Computed values

hexagonal HfRhGe (hafnium rhodium germanide) (P-62m) by r2SCAN meta-GGA → volume per atom 16.3 Å³ per atom
VO(AsO4) (P21/c), start: r²SCAN by G0W0@r²SCAN → G0W0-corrected r2SCAN minimum direct band gap 4.41 eV, minimum direct gap minus fundamental gap from G0W0 on top of r2SCAN 0.02 eV
K2Ag2GeS4 (Fddd) by r²SCAN+rVV10 → ρ 3.78 g/cm³, decomposition energy (negative if stable) -12 meV per atom, crystal binding energy relative to isolated atoms 3.52 eV/atom
monoclinic Be8Si8Sb15P (C2) by HSEsol → volume per atom 23.3 Å³ per atom
B1 YS by r²SCAN+rVV10 → bulk elastic modulus 103 GPa; vs observed: bulk modulus 96.95 GPa
zinc-blende BAs by HSE06 with spin-orbit coupling where it matters, averaged at 300 K, over all directions → average hole effective mass (HSE06) 0.33 mₑ
BiCu4Al7O16 (P2/m) by r²SCAN+U → formation energy per atom -2.35 eV/atom
trigonal intermetallic Hf2NbMn8Al (01-13) surface (P3m1) by r2SCAN meta-GGA → E_surf 2.07 J/m2